First-principles data

Q: What does rev-vdW-DF2 give for Ge2NCl [Pmn2_1]?
A: The hole mass (harmonic mean over directions) is 0.773 m_e.

Task: estimate the DFT (PBE) result for silver plumbite (Ag2PbO2) [C2/c] (+1.5% biaxial strain parallel to (001)) (remark: doubtful).
Answer: hole mass (harmonic mean over directions) 1.062 m_e

Q: What does GLLB-SC give for AlB3N4 [Pmm2] (at 1.5 GPa) (remark: doubtful)?
A: The hole mass (harmonic mean over directions) is 1.179 m_e.

Q: What does DFT (PBEsol) give for Ga2Al2SnO8 [C2/m] (+2% biaxial strain in the (001) plane, other dimensions held) (remark: doubtful)?
A: The hole mass (harmonic mean over directions) is 3.089 m_e.

Q: What does DFT (PBE) give for W2MoO9 [Cmmm] (+1.5% uniaxial strain parallel to [001]) (remark: doubtful)?
A: The hole mass (harmonic mean over directions) is 1.788 m_e.

Q: What does AM05 give for Sc2In3AlN6 [Pmm2] (at 4 GPa)?
A: The hole mass (harmonic mean over directions) is 0.473 m_e.

Task: estimate the DFT (PBEsol) result for ScInN2 [R-3m].
Answer: hole mass (harmonic mean over directions) 0.402 m_e, shear modulus (Hill average) 110.2 GPa, Young's modulus (Hill average) 278.5 GPa, elastic constant C11 384.6 GPa and elastic constant C12 114.1 GPa

Q: What does rVV10 give for WMoO6 [Pm] (-1.5% biaxial strain parallel to (001)) (remark: doubtful)?
A: The hole mass (harmonic mean over directions) is 1.745 m_e and the energy relative to the unstrained cell is 5.293 meV/atom.

Task: estimate the DFT (PBEsol) result for SiWO5 [Pm] (+0.5% biaxial strain parallel to (001)) (remark: doubtful).
Answer: hole mass (harmonic mean over directions) 3.436 m_e

Task: estimate the DFT (PBEsol) result for gamma-Si3N4 [Fd-3m] (remark: doubtful).
Answer: hole mass (harmonic mean over directions) 0.781 m_e

Q: What does DFT (PBEsol) give for thortveitite-type scandium pyrosilicate?
A: The hole mass (harmonic mean over directions) is 3.175 m_e.

Q: What does DFT-LDA give for W3MoSe6Te2 [P3m1]?
A: The hole mass (harmonic mean over directions) is 0.869 m_e.